Simulation summary

r²SCAN gives tetragonal Ag3In2Sn (P4/mmm, No. 123) (+2.25% strain along the [100] axis, no transverse cell relaxation) (remark: doubtful) a density of states within about 0.2 eV of the Fermi energy of 0.356 states/eV per atom and an E(ε) − E(0) of 2.534 meV per atom. vdW-DF-cx gives ScB3N4 (Pmm2) (on the lattice of AlB3N4) a density of states within about 0.2 eV of the Fermi energy of 0.165 states/eV per atom. LDA gives rocksalt vanadium monocarbide (Fm-3m, No. 225) (external pressure of 12 GPa) a density of states within about 0.2 eV of the Fermi energy of 0.516 states/eV per atom and a ⟨vF⟩ of 4.983 10⁵ m/s. LDA gives Fe2GaAs (P21) (+2% biaxial strain in the (001) plane) a density of states within about 0.2 eV of the Fermi energy of 1.167 states/eV per atom, an E(ε) − E(0) of 8.526 meV per atom and an average in-plane stress (tensile positive) of 5.580 GPa. GGA-PBE predicts that monoclinic tungsten mononitride (WN) (C2/m, No. 12) has a density of states within about 0.2 eV of the Fermi energy of 0.193 states/eV per atom, a ⟨vF⟩ of 5.686 10⁵ m/s and a relative energy E_rel (reference: P63mc structure) of 87.64 meV per atom. GGA-PBE gives monoclinic Fe3Co2Pd5 (C2/m, No. 12) (under biaxial strain of -0.8% in the (100) plane) a density of states within about 0.2 eV of the Fermi energy of 0.879 states/eV per atom, a spin polarization near the Fermi level of -67.62 %, a largest on-site spin moment of 2.996 μ_B, an E(ε) − E(0) of 1.755 meV per atom and an average in-plane stress (tensile positive) of -2.502 GPa. revPBE gives Cs3Bi2 (C2/c) a density of states within about 0.2 eV of the Fermi energy of 1.178 states/eV per atom. SCAN gives rhombohedral titanium aluminide (TiAl) (R-3m, No. 166) a density of states within about 0.2 eV of the Fermi energy of 1.052 states/eV per atom and a ⟨vF⟩ of 2.827 10⁵ m/s. GGA-PBEsol predicts that Hf4CAs4 (I4/mmm) (remark: doubtful) has a density of states within about 0.2 eV of the Fermi energy of 0.206 states/eV per atom. r²SCAN predicts that orthorhombic W5Ta (Cmmm, No. 65) has a density of states within about 0.2 eV of the Fermi energy of 0.366 states/eV per atom. GGA-PBE predicts that hexagonal MgAgAl2 (P-6m2, No. 187) (external pressure of 6 GPa) has a density of states within about 0.2 eV of the Fermi energy of 0.432 states/eV per atom and a ⟨vF⟩ of 9.674 10⁵ m/s. LDA gives rock-salt TiC (Fm-3m) a density of states within about 0.2 eV of the Fermi energy of 0.154 states/eV per atom and a ⟨vF⟩ of 5.536 10⁵ m/s.